Crystal	Symmetry	System	Functional	Remark	Result
trinickel silicide (Ni3Si)	Pm-3m	tin at the nickel position (Sn_Ni)	r²SCAN	-	Sn Bader charge 0.52 e; local magnetic moment on Sn 0 μ_B; defect relaxation volume 11.4 Å³; closest Sn-Ni contact 2.49 Å; closest Sn-Si contact 2.69 Å
gas-phase protonolysis WOCl4 + HN(CH3)2 → WO(N(CH3)2)Cl3 + HCl	-	-	r²SCAN-D4//ωB97X-D3(BJ)	the same calculation in ωB97M-V missed its lab check on activation energies	activation enthalpy ΔH‡ at 298 K for the singlet pathway from isolated reactants 15.9 kJ/mol
hydroxylated (001) surface of anatase TiO2 with 4.7 terminal OH groups per nm²	-	Hf atom (bonded to 4 Cl, and to 2 O of the surface) of intact adsorbed HfCl4, θ = 0.78 nm⁻²	PBEsol ΔSCF on r²SCAN+rVV10 geometries	its lab check passed, but had no case like this; the real surface's full reconstruction is left out; its calibration, in a metal, may not carry over; less sure for a transition metal in a compound	Hf 4f7/2 binding energy (referenced to the vacuum level of the adsorbate-free surface, calibrated to one measured line) 22.43 eV
shorted PbTiO3-based FeCAP (P4mm phase, (001) orientation) with Pt(001) electrodes	-	17 cation planes (TiO2 termination), fcc Pt in-plane strained to match the film, abrupt single-domain, top-side terminal cations entirely replaced by Al, P away from the bottom interface, planes counted from that bottom interface	r²SCAN+rVV10	not checked against measurements	mean Bader charge per cation in cation plane 1 2.23 e; mean Bader charge per cation in cation plane 2 1.44 e; mean Bader charge per cation in cation plane 3 2.30 e; mean Bader charge per cation in cation plane 4 1.43 e; mean Bader charge per cation in cation plane 5 2.30 e; mean Bader charge per cation in cation plane 6 1.43 e